Compound	Space group	System	Functional	Remark	Result
m-zirconium(IV) oxide	-	defect pair of a germanium-for-zirconium substitution and an oxygen vacancy, charge -1, spin 1/2, on the O site with 3 Zr at a mean 2.09 Å, about C1 symmetry, nucleus: O with 3 Zr at 2.07 to 2.13 Å, 2.69 Å from the atom with the most spin	DD-PBE0 on HSE06 geometries	-	Fermi contact hyperfine coupling a_iso of ¹⁷O -26.1 MHz; anisotropic part b of the ¹⁷O hyperfine interaction (A∥ = a_iso + 2b) -3.39 MHz; electric quadrupole interaction constant eQV_zz/h of O-17 0.87 MHz; Voronoi spin population of the atom 0.031 electrons
alpha-quartz silicon(IV) oxide	-	defect pair of a fluorine-for-oxygen substitution and a zirconium-for-silicon substitution, charge 0, spin 1/2, about C1 symmetry, nucleus: O with 2 Si at 1.62 Å, 3.36 Å from the atom with the most spin	DD-PBE0 on HSE06 geometries	this charge is never the stable one	Fermi contact hyperfine coupling a_iso of ¹⁷O -99.5 MHz; anisotropic part b of the ¹⁷O hyperfine interaction (A∥ = a_iso + 2b) -4.79 MHz; electric quadrupole interaction constant eQV_zz/h of O-17 -5.76 MHz; Voronoi spin population of the atom 0.070 electrons
α-aluminum(III) oxide	-	rhodium-for-aluminum substitution, charge -2, spin 1, about C3 symmetry, nucleus: O with 4 Al at 1.84 to 2.00 Å, 4.83 Å from the atom with the most spin, mean of 3 alike	r²SCAN on HSE06 geometries	in a test radical the isotropic part was over 25% off the all-electron value	Fermi contact hyperfine coupling a_iso of ¹⁷O -1.66 MHz; anisotropic part b of the ¹⁷O hyperfine interaction (A∥ = a_iso + 2b) -0.33 MHz
hafnium(IV) oxide	Pca2₁, No. 29	defect pair of a carbon-for-oxygen substitution and a lanthanum-for-hafnium substitution, charge 0, spin 1/2, on the O site with 4 Hf at a mean 2.18 Å, about C1 symmetry, nucleus: O with 1 C at 1.41 Å and 3 Hf at 2.27 to 2.32 Å, 1.41 Å from the atom with the most spin	PBEsol on HSE06 geometries	the electron may be partly the host's own	Fermi contact hyperfine coupling a_iso of ¹⁷O -5.37 MHz; anisotropic part b of the ¹⁷O hyperfine interaction (A∥ = a_iso + 2b) -21.8 MHz; electric quadrupole interaction constant eQV_zz/h of O-17 -6.74 MHz; Voronoi spin population of the atom 0.135 electrons
hafnium zirconate	Pc, No. 7	silver-for-hafnium substitution, polar orthorhombic phase, Hf and Zr in alternate (001) planes, charge -2, spin 1/2, about C1 symmetry, nucleus: O with 2 Zr at 2.11 to 2.29 Å and 2 Hf at 2.15 to 2.24 Å, 4.5 Å from the atom with the most spin	r²SCAN on HSE06 geometries	in a test radical the isotropic part was over 25% off the all-electron value	Fermi contact hyperfine coupling a_iso of ¹⁷O -4.83 MHz; anisotropic part b of the ¹⁷O hyperfine interaction (A∥ = a_iso + 2b) -2.31 MHz